Simulation summary

At the r2SCAN-D4//PBE0-D3(BJ) level, the gas-phase reaction MoCpMe(CO)3 + SiH4 → MoCpH(CO)3 + SiH3Me (remark: not checked against measurements; oxidative addition wasn't searched) shows a single-step enthalpy of the transition state relative to separated reactants at 298 K of 181.4 kJ mol⁻¹.
According to ωB97M(2)//PBE0-D3(BJ), the gas-phase reaction Ti(C5Me5)(OMe)3 + H2 → Ti(C5Me5)H(OMe)2 + MeOH (remark: not checked against measurements) has a single-step enthalpy of the transition state relative to separated reactants at 298 K of 128.9 kJ mol⁻¹.
According to CCSD(T)//PBE0-D3(BJ), the gas-phase reaction ZnH(OEt) → ZnH2 + MeCHO (remark: not checked against measurements) has a single-step enthalpy barrier at 298 K of 139.8 kJ mol⁻¹.
At the r2SCAN-D4//PBE0-D3(BJ) level, the gas-phase reaction AlMe2(NMe2) → AlHMe2 + MeN=CH2 (remark: not checked against measurements; the saddle lies below the separated products) shows a single-step enthalpy barrier at 298 K of 146.6 kJ mol⁻¹.